Calculations on the (110) surface plane of Sr2AgZn (P4/mmm, No. 123) (10.9 Å thick) with DFT (r2SCAN) yield a D(E) averaged from about 0.2 eV below to about 0.2 eV above E_F of 0.811 states/eV per atom. With MACE-MPA-0 (machine-learned potential), we obtain for a neutral As_Sb center in Zr3Ni4Sb2As2 (Fmm2, No. 42) (vs. pure elements, 33 atoms/cell) an energy of formation of -0.22 eV. With DFT (PBEsol), we obtain for Ti4AuInC2 (P-6m2) a formation enthalpy of -0.73 eV per atom. With DFT (PBEsol), we obtain for In2Al2P3Sb (Cm) a volume of 24.8 Å3/atom.